First-principles data

HSE06 predicts that a potassium substitutional on gallium in beta-gallium oxide (charge -1, spin 1/2, on the Ga site with 6 O at a mean 2.00 Å, about C1 symmetry, nucleus: Ga with 4 O at 1.83 to 1.85 Å, 2.91 Å from the atom with the most spin) (remark: this charge is never the stable one; the isotropic part lacks core polarization) has a Fermi contact term for ⁶⁹Ga of -13.5 MHz and a b(⁶⁹Ga) (axial hf term, A∥ = a + 2b) of 0.43 MHz.

HSE06 gives a mercury substitutional on gallium in wurtzite gallium nitride (space group P63mc) (charge 0, spin 1/2, about Cs symmetry, nucleus: Ga with 4 N at 1.94 to 1.95 Å, 3.51 Å from the atom with the most spin) (remark: the isotropic part lacks core polarization) a Fermi contact term for ⁶⁹Ga of -11.4 MHz and a b(⁶⁹Ga) (axial hf term, A∥ = a + 2b) of 0.37 MHz.

PBEsol on HSE06 geometries gives interstitial W in zinc-blende GaAs (space group F-43m) (charge +1, spin 1/2, about C3v symmetry, nucleus: Ga with 4 As at 2.40 to 2.59 Å and 1 W at 2.58 Å, 2.58 Å from the atom with the most spin, mean of 3 alike) (remark: the isotropic part lacks core polarization) a Fermi contact term for ⁶⁹Ga of -28.7 MHz and a b(⁶⁹Ga) (axial hf term, A∥ = a + 2b) of -0.82 MHz.